HSE06 gives Ir1 La6 Te2 [P-62m] an elastic constant C33 of 92.65 GPa, an elastic constant C44 of 33.09 GPa, a Poisson's ratio (Hill average) of 0.276, a longitudinal speed of sound in a polycrystal of 3.388 km/s, a transverse speed of sound in a polycrystal of 1.885 km/s and an elastic Debye temperature of 199.5 K.
LDA gives neutral antisite Ta on the Ni sublattice in Ni2 Ta3 [I4/mmm] (25-atom cell) a density of states within about 0.4 eV of the Fermi level of 0.866 states/eV per atom.
r²SCANh predicts that Cd1 Pb1 Se3 Sn1 [C2] has a calculated band gap of 0.5 eV.
vdW-DF2 predicts that the (11-20) surface of Sr2AuN [R-3m] (7.6 Å film) has an ionization potential of 3.2 eV.
vdW-DF2 predicts that the (11-20) surface plane of Co3 Rh1 Ru3 [R3m] (6.5 Å film) has a net moment of 0.7 μB per atom.
HSE06 gives Co2 Hf1 Sc1 [P4/mmm] a net moment of 0.3 μB per atom.
HSE06 predicts that the (001) surface plane of LuPO4 (lutetium phosphate) [I4_1/a] (8.2 Å film) has a surface energy of 0.7 J/m².
r²SCAN predicts that an As substitutional on P in Ba1 Fe2 O8 P2 [R-3] (1 in 8) has a lattice constant a of 4.855 Å, a lattice constant c of 23.70 Å, a mean distance from the doped site to its 4 nearest neighbours of 1.695 Å and a change in volume per atom of 0.998 %.
HSE06 gives Ag5 Ga4 Zn2 [P-1] a density of states within about 0.4 eV of the Fermi level of 0.232 states/eV per atom.
HSE06 gives Magnéli phase Ti8O15 a density of states within about 0.4 eV of the Fermi level of 0.046 states/eV per atom, a spin polarisation near the Fermi level of 72.53 % and a largest spin moment on one atom of 0.617 μB.
r²SCAN-L predicts that Bi substituting for Pd (4-fold site) in Pd2Si [P31m] (1 in 18) (remark: doubtful: it includes the strain energy of another functional's geometry) has a substitution energy of 3.7 eV.
rigid-ion Morse (force field) predicts that ilmenite-type zinc metagermanate has a volume of 10 Å³ per atom.
PBEsol gives Ca1 Ir1 Rh1 Sn2 [P4/nmm] a density of states within about 0.4 eV of the Fermi level of 0.514 states/eV per atom.
r²SCAN predicts that the neutral Se vacancy (6-fold site) in Sc6 Se8 Zr1 [I4/mmm] (30-atom cell) has a density of states within about 0.4 eV of the Fermi level of 0.571 states/eV per atom.
HSE06 predicts that a Ni substitutional on Cu in Cu2ZnSiSe4 (copper zinc silicon selenide) [Pmn2_1] (1 in 8) has a substitution energy of -0.1 eV.
HSE06 predicts that the (100) surface plane of VO2 (vanadium dioxide) [P-1] (9.2 Å film) (remark: doubtful: it includes the strain energy of another functional's geometry) has a surface energy of 0.7 J/m².